First-principles data

crystal	space group	system	functional	remark	result
the reaction SiH3N(CH3)2* → N(CH3)2* + SiH3* on Co/Si-terminated CoSi(100) precovered with 2.6 acac per nm²	-	1.56 nm² cell, acac: acetylacetonate	rev-vdW-DF2	this method missed its lab check on clean surfaces' barriers; only an estimate, as no saddle converged; it binds differently on the clean surface; the clean surface's cell may differ in width	ΔE_a,app (covered − clean), with gas-phase reference states 2.13 eV
amorphous In-Ga-Zn oxide (In:Ga:Zn = 2:3:1)	-	O atom (bonded to 1 Ga and 2 Zn; 2.87 Å from the defect) at an O vacancy (charge +2; the missing O was bonded to 2 In and 2 Zn; nearest metals In at 1.8 Å, Zn at 2.0 Å, Zn at 2.3 Å, In at 3.0 Å and Ga at 3.3 Å)	HSE06 on r²SCAN geometries	such values missed their lab check; a learned potential made the glass	¹⁷O NMR quadrupolar coupling parameter C_Q 4.89 MHz
AlIr	Pm-3m, no. 221	magnesium diffusion by exchange with a vacancy, substituting for Al, as a complex with a vacant Al site	PBEsol on r²SCAN geometries	not checked against measurements	vacancy–solute binding energy, positive for attraction -0.12 eV
amorphous In-Zn mixed oxide with a molar In-to-Zn ratio of 1:1	-	Zn atom (neighbours O at 1.95, 1.98 and 2.02 Å; H at 1.62 Å; nearest metal Zn at 2.78 Å; 1.62 Å from the defect) at an O vacancy holding one H (charge -1; as H on metal; the missing O was bonded to 1 In and 2 Zn; nearest metals Zn at 1.7 Å, Zn at 1.9 Å, In at 2.1 Å, Zn at 3.3 Å and Zn at 3.5 Å)	DFT (r2SCAN)	such values missed their lab check; a learned potential made the glass; it may ionize in a larger cell; metals trap two of the electrons, and in HSE06 such forms are almost never as stable as charge +1; the sign means little, as η is near 1	⁶⁷Zn quadrupole coupling C_Q (eQV_zz/h) -15.1 MHz; quadrupolar asymmetry 0.96
Zn at the Σ3 symmetric tilt boundary with (111) boundary plane and [1-10] tilt axis in fcc Rh	-	solute swapped for a Rh atom 2.2 Å from the plane of the boundary, one per 0.75 nm² of boundary area	DFT (r2SCAN)	this method missed its lab check	impurity segregation energy with respect to the substitutional position in bulk Rh (negative = attractive) -0.09 eV
bare NiSi (010) substrate (Pnma axes, b < a, c)	-	surface Si atom (bonded to 3 Ni and Si, and to Si of the adsorbate; 0.5 Å above the adsorbate-free surface's top heavy atom) beside intact adsorbed SiH2, adsorbed at an areal density of 0.89/nm²	r²SCAN+rVV10	the thin slab distorts; the surface is metastable, as it has a lower form; at best metastable, as a reacted form is lower; a bond of the surface opens	distance from Si to its nearest bonded Ni neighbour 2.35 Å; maximum Si–Ni bond length 2.49 Å; bond distance R(Si–Si) 2.40 Å; Si–Si bond distance to the adsorbed species 2.39 Å
In-Ga-Zn oxide (amorphous, 5:1:6 metal atomic ratio)	-	Zn atom (neighbours O at 1.94, 2.01 and 2.10 Å; H at 1.58 Å; nearest metal Zn at 2.73 Å; 1.58 Å from the defect) at interstitial H (charge -1; as H on metal; nearest metals Zn at 1.6 Å, In at 2.6 Å, Zn at 2.7 Å, Ga at 3.1 Å and Zn at 3.1 Å)	DFT (r2SCAN)	not checked against measurements; a learned potential made the glass; usually not the lowest form at this charge; includes a lasting rearrangement of the glass; without the cell's charged background, about 0.2 eV higher per unit of positive charge; with the core hole its sign may differ	initial-state zinc 1s core-electron binding energy minus its mean value in the film without defects 0.58 eV; initial-state contribution to the Zn 1s binding energy shift, referenced to the same atom with no defect present 0.59 eV
HfO2(-111) (monoclinic, clean surface)	-	surface O atom (bonded to 3 Hf, and to Si of the adsorbate; 0.5 Å below the adsorbate-free surface's top heavy atom) beside intact adsorbed SiH(NMe2)3, adsorbed at an areal density of 0.76/nm²	HSE06 ΔSCF on r²SCAN+rVV10 geometries	its lab check passed, but had no case like this	E_B(O 1s) (adsorbate-free surface E_vac = 0, calibrated to one experimental line) 536.01 eV; oxygen 1s core-electron binding energy shift (ΔCEBE) from the same level in the substrate 0.52 eV
Hf	P63/mmc, no. 194	interstitial boron (B_i) diffusion	PBEsol on rescaled r²SCAN geometries	the same calculation in r2SCAN missed its lab check on diffusivities	energy barrier to diffusion parallel to the (001) plane uncorrected for zero-point vibrations 1.91 eV; E_m in the (001) plane (incl. r2SCAN ZPE) 1.87 eV
rhombohedral BaO3Ti	-	substitutional sodium impurity at the barium site (NaBa)	hybrid DFT (HSE06)	not checked against measurements	maximum stable charge state 3 e; lowest stable defect charge state -1 e
CoCp2 adsorbed on Al/Co-terminated CoAl(110)	-	-	r²SCAN+rVV10//rev-vdW-DF2	the same calculation in rev-vdW-DF2 missed its lab check on binding energies; the program warned about an electronic state; the slab's lower magnetic state isn't used	harmonic-oscillator adsorption free energy at 10 Pa, 200 °C -0.06 eV
NNb	P-6m2, no. 187	nickel diffusion by exchange with a vacancy, substituting for N, as a complex with a vacant N site	optB86b-vdW on r²SCAN geometries	not checked against measurements; activation energies built on it missed their lab check	in-plane migration barrier, (001) plane 2.49 eV; upper bound on the migration barrier for three-dimensional diffusion 5.54 eV; maximum saddle-point energy of the dopant-moving jumps, with the lowest dopant–vacancy pair as zero 0.46 eV